compound & symmetry & case & theory & remark & result \\
\hline
amorphous gallium zinc oxide (5:1 Ga:Zn) with one O replaced by N & - & 3-fold O site, pre-defect distances 1.81/1.92 Å to Ga and 2.02 Å to Zn & hybrid DFT (HSE06) & a learned potential made the glass; not checked against measurements, and a related check on crystals missed; one site in one model & V_O filling energy per ½N$_{2}$ (charge 0 vacant, -1 occupied, ε$_{F}$ at the CBM, negative if energy is released) -0.41 eV; V_O filling energy per ½N$_{2}$ (charge +2 vacant, -1 occupied, ε$_{F}$ at the CBM, negative if energy is released) -1.78 eV \\
V substituted at the Zr position in non-crystalline Ni$_{50}$Zr$_{50}$ & - & mean of the per-site values & DFT (r2SCAN) & not checked against measurements; a learned potential made the glass; only 1 site gave a value; sites were chosen for an easy hop of the host's atom & dopant–vacancy pair binding energy, adjacent Zr vacancy, positive if attractive -0.17 eV; hopping barrier to a neighbouring vacant Zr site 0.55 eV \\
low-cristobalite SiO$_{2}$(101) (single-silanol coverage: 4.9 nm⁻²) & - & band of the symmetric Mo-Cl stretch of Cl bonded to Mo (one mode per cell) at the reacting site after the step O-H* + MoCl5 → O-MoCl4* + HCl, cell covering 1.6 square nanometres & DFT (PBEsol) & such values missed their lab check in r2SCAN+rVV10; the product may have lower forms; less sure, as it couples to atoms that were held & vibrational frequency in the harmonic approximation 403 1/cm \\
hexagonal tantalum nitride Ta$_{5}$N$_{6}$ & P6$_{3}$/mcm & oxygen diffusing interstitially, highest-lying saddle-point configuration for oxygen migration in the [001] direction, with 1 N and 2 Ta beside the migrating atom & DFT (r2SCAN) & the real crystal is probably full of vacancies, unlike this ideal one & shortest O-N interatomic distance 1.76 angstrom; shortest O-Ta interatomic distance 2.01 angstrom; distance from O to the nearest ideal N lattice site 1.22 angstrom; jump length of O 1.07 angstrom \\
a regular La-O bond near the interface of amorphous La2O3 on amorphous SiO2 & - & 0.1 Å into the amorphous SiO2 from interface 1, total charge 0, reaction: La-O + H2O → La-OH + H-O & hybrid DFT (HSE06) & one path at one site in one model; the bonds that change differ from those named; not checked against measurements & forward reaction barrier 2.78 eV; backward barrier 0.21 eV; ΔE = E$_{final}$ − E$_{initial}$ 2.57 eV \\
bare m-HfO$_{2}$(001) surface & - & N atom (bonded to N and O) of intact adsorbed N2O, surface coverage 0.95 nm⁻² & r2SCAN ΔSCF on r2SCAN+rVV10 geometries & its lab check passed, but had no case like this; the surface is metastable, as it has a lower form; less sure, as electrons probably drifted into a level that the hole pulls down & N 1s BE (vs. E$_{vac}$ of the adsorbate-free surface, one-point calibration to experiment) 407.08 eV \\
bixbyite diindium trioxide & Ia$\bar{3}$ & substitutional sodium on the indium site (NaIn), indium site of C2 point symmetry, charge q = -2, scattering from mobile carriers omitted, [defect] = 1 × 10²⁶ m⁻³, temperature 300 K, relaxation-time approx. & PBEsol (partly with r2SCAN force constants) + T-matrix and Boltzmann transport & the same calculation in r2SCAN missed its lab check on dopants that give free carriers; the defect's scattering is probably a little low; the change in the bonds probably reaches beyond the atoms calculated & phonon frequency at 50% cumulative lattice thermal conductivity 1.4 THz; cutoff phonon mean free path for 50% accumulation of κ$_{lat}$ 120 nm \\
Ru(0001), with a quarter layer of O in hcp hollows (2×2) & - & band of the torsion of CH3 bonded to N (4 modes per cell) at the reacting site after the step Ti(NMe2)4 → Ti(NMe2)3* + NMe2*, 1.0 nm² cell & rev-vdW-DF2 & such values missed their lab check in r2SCAN+rVV10; the product may have lower forms & intensity-weighted band centre (harmonic) 343 1/cm \\